DFT results

At the DD-r2SCANH level, cubic Cs2KMoBr6 (space group #225) shows a net moment of 0.3 μB per atom.

At the r²SCAN level, trigonal SrMg2As2O8 (space group #147) shows a bulk modulus of 77 GPa.

According to MACE-MPA-0 (machine-learned potential), MgPb3SnTe5 (space group R3m) has a bulk modulus of 39 GPa.

According to rev-vdW-DF2, monoclinic ZrTiNi4Te6 (space group #6) has a density of states within about 0.4 eV of the Fermi level of 0.811 states/eV per atom.

According to r²SCAN, Zr4Mo3 (space group I4/mmm) has a density of 7.960 g/cm³, a mean distance to the nearest neighbour of 2.835 Å, a lattice constant a of 3.294 Å, a lattice constant c of 25.10 Å and a mean distance from the Zr site to its 8 nearest neighbours of 3.030 Å.

According to GGA-PBEsol, monoclinic Ti2WCo3AlGe2 (space group #6) has a lattice constant a of 6.058 Å, a lattice constant b of 3.696 Å, a lattice constant c of 6.080 Å, a density of 8.743 g/cm³, a mean distance to the nearest neighbour of 2.427 Å and a β of the conventional cell of 118.7 °.

At the M06-SX level, 2H-BaNiO3 (space group #194) (biaxially strained by -1% in the (0001) plane) shows a calculated band gap of 3.7 eV.

According to GGA-PBEsol, OsSnPb (space group Ima2) has a density of states within about 0.2 eV of the Fermi level of 0.875 states/eV per atom.

According to HSE, Be2Hg2ZnTe5 (space group I-4m2) has a calculated band gap of 1.5 eV.

According to TPSS, cubic MgV3N (space group #221) (remark: doubtful) has a volume of 13 Å³ per atom.

According to r²SCAN, tetragonal AgCuIn2S4 (space group #121) (under +1.12% shear between [001] and [110]) has a median energy of the optical transitions of 4.561 eV, an energy relative to the unstrained cell of 0.265 meV/atom and a shear stress of 0.328 GPa.

According to r²SCAN, MgSc2SnO6 (space group R3) (remark: without LO-TO splitting) has a top optical phonon of 649 cm⁻¹.

According to LAK, hexagonal Zr4HgC2Bi (space group #187) has a calculated band gap of 0.0 eV.

According to MACE-MPA-0 (machine-learned potential), cubic La3Ag3Bi4 (space group #220) has a bulk modulus of 54 GPa.

At the GGA-PBEsol level, monoclinic TiNbPd4 (space group #12) (with the lattice vectors of TiVPd4) shows an elastic Debye temperature of 384.9 K.

According to GGA-PBEsol, rhombohedral InGa3Al2N6 (space group #146) (biaxially strained by -3% in the (11-20) plane) has a hole mass (harmonic mean over directions) of 0.584 m_e, an energy relative to the unstrained cell of 24.30 meV/atom and a mean in-plane stress, positive in tension of -11.23 GPa.